Within PBEsol, Ti$_{24}$Ge$_5$N$_{21}$ (space group #164) is found to have a volume of 10 Å³ per atom.